Simulation summary

formula, case, method, remark, Bader charge on Si in the ground state [e], Bader charge of Si with the core hole (hole charge included) [e]
alpha-quartz SiO₂(0001) bearing 9.7 geminal silanol groups per square nanometer, "surface Si atom (bonded to 3 O, and to O of the adsorbate; 0.6 Å below the adsorbate-free surface's top heavy atom) beside adsorbed atomic O, at a coverage of 0.70/nm²", r2SCAN on r2SCAN+rVV10 geometries, "at best metastable, as a reacted form is lower; a bond of the surface opens", 3.21, 3.44